First-principles data

Within PET-OMat-S (machine-learned potential), ordered Cd0.5Hg0.25Zn0.25Se (Cm, monoclinic) (+1.6% biaxial strain in (001), no Poisson relaxation) is found to have a lowest Γ-point phonon frequency excluding acoustic modes (imaginary reported as negative) of 28.44 cm⁻¹.